First-principles data

r2SCAN+rVV10 run on Hf2Ge (211) (I4/mcm) on top of titanium nitride (100) (Fm-3m) finished: work of separation (WoS) = 2.28 J m⁻², shortest interatomic distance across the interface = 2.17 angstrom, contact potential difference (CPD) = 1.46 eV
r2SCAN+rVV10 run on SmSF (001) (P4/nmm) on top of zinc selenide (110) (F-43m) finished: work of separation (WoS) = 0.662 J m⁻², shortest interatomic distance across the interface = 2.42 angstrom, interface dipole = -0.269 eV
r2SCAN+rVV10 run on P63/mmc La(0001) on Pbam Ca2SnO4(010) (remark: this method failed a lab check: work of separation) finished: work of separation (WoS) = 3.66 J m⁻²
r2SCAN+rVV10 run on KErTe2 (11-20) (R-3m) on top of molybdenum ditelluride (0001) (P63/mmc) finished: work of separation (WoS) = 0.272 J m⁻², shortest interatomic distance across the interface = 3.46 angstrom, interface dipole = -0.144 eV